Simulation summary

Q: What does MS2 give for the (010) surface of SnGe3Te4 (space group Cm) (10.6 Å film) (remark: doubtful: it includes the strain energy of another functional's geometry)?
A: The surface energy is 0.38 J/m².

Task: estimate the r2SCAN result for the (110) surface of NaBi (space group P4/mmm) (9.6 Å film) (remark: doubtful).
Answer: surface energy 0.27 J/m²

Q: What does PBE give for a (101̄0) slab of wurtzite BeO (space group P6₃mc) (film 4.7 angstroms in thickness) (remark: doubtful: it includes the strain energy of another functional's geometry)?
A: The surface energy is 0.87 J/m².

Task: estimate the SevenNet-l3i5 (machine-learned potential) result for a (100) slab of Co₂NiAl (space group I4/mmm) (film 5.3 angstroms in thickness).
Answer: surface energy 2.17 J/m²